When BaCd2Pb3S6 (space group C2/m) is calculated with r2SCAN, the V/N is 26 Å³/atom.
When AlBP2 (space group P3m1) (at 1.5 GPa) is calculated with rSCAN, the V/N is 16 Å³/atom.
We ran PBEsol on tetragonal SnAg$_2$MgS$_4$ (space group I$\bar{4}$) (remark: without LO-TO splitting) and found that its top zone-centre optical mode is 342 cm-1.
When tetragonal InCd$_2$NaSe$_4$ (space group I$\bar{4}$2m) is calculated with LDA, the V/N is 28 Å³/atom.
We ran HSE06+BSE on rhombohedral Sr$_2$SCl$_2$ (space group R$\bar{3}$m) and found that its binding energy of the lowest Q = 0 exciton is 1.019 eV, its optical gap (lowest bright exciton) is 4.258 eV and its refractive index at 589 nm including excitonic effects is 1.995.
When hexagonal Ga$_3$Cu$_2$Sc (space group P6/mmm) is calculated with r2SCAN+SOC, the N(E) within ~0.2 eV of E$_F$ is 0.277 states/eV per atom.
We ran PBEsol on GaTa$_2$C MAX phase (+2.4% (0001) biaxial strain, out-of-plane dimension fixed) (remark: without LO-TO splitting) and found that its top zone-centre optical mode is 653 cm-1.
We ran MS2 on tetragonal Pb$_2$ZnZr (space group P4/mmm) (at 1.5 GPa) and found that its N(E) within ~0.2 eV of E$_F$ is 0.629 states/eV per atom.
We ran PBEsol on cubic GaCu$_2$Zr (space group Fm$\bar{3}$m) (under uniaxial strain of -2.25% in the [111] direction, other dimensions fixed) (remark: without LO-TO splitting) and found that its top zone-centre optical mode is 227 cm-1.
We ran GAM on LaCoH6 (space group R-3m) and found that its lowest zone-center optical phonon frequency (negative if imaginary) is 63.94 cm-1, its mean electronic dielectric constant ε$_∞$ is 7.942, its n$_∞$ (orientational average) is 2.818 and its refractive index difference n$_e$ − n$_o$ is 0.088.
We ran r2SCAN on In5GaP5As (space group Pmm2) and found that its formation energy per atom is -0.4 eV per atom.
We ran CAM-B3LYP on tetragonal Ga$_2$GeTe (space group I$\bar{4}$2d) and found that its calculated band gap E$_g$ is 3.1 eV.
When orthorhombic W$_2$TiC$_2$ (space group Immm) is calculated with optB86b-vdW, the V/N is 12 Å³/atom.
We ran r2SCAN on LaLuNb2O8 (space group Cm) and found that its formation energy per atom is -3.3 eV per atom.
We ran HSE06 on tetragonal Ga$_2$Cu$_4$Y (space group I4/mmm) (lattice fixed to that of YCu$_4$Al$_2$) and found that its calculated band gap E$_g$ is 0.0 eV.
We ran PBEsol on tetragonal PtTa$_2$W (space group P4/mmm) and found that its V/N is 16 Å³/atom.
We ran r2SCAN+SOC on rhombohedral Pt$_3$SiGe$_4$ (space group R3m) and found that its V/N is 19 Å³/atom.
We ran HSE12s on SiGe2 (space group Pnnm) and found that its calculated band gap E$_g$ is 0.0 eV.
When tetragonal Pt$_3$Rh (space group I4/mmm) is calculated with LDA+SOC, the N(E) within ~0.2 eV of E$_F$ is 1.730 states/eV per atom.
We ran DSH on tetragonal TlLi$_2$PO$_4$ (space group I$\bar{4}$2m) and found that its calculated band gap E$_g$ is 5.8 eV.
When rhombohedral Ag$_2$Si (space group R$\bar{3}$m) (lattice fixed to that of Li$_2$Si) is calculated with HSE06, the N(E) within ~0.2 eV of E$_F$ is 0.184 states/eV per atom.
When hexagonal MgCa$_5$ (space group P$\bar{6}$2m) is calculated with PBEsol, the formation energy per atom is 0.0 eV per atom.
When triclinic AlInCu$_2$S$_3$Se (space group P1) is calculated with PET-MAD-S 1.6 (machine-learned potential), the V/N is 21 Å³/atom.
We ran HSE06 on YScIn2N4 (space group Cmmm) and found that its calculated band gap E$_g$ is 1.0 eV.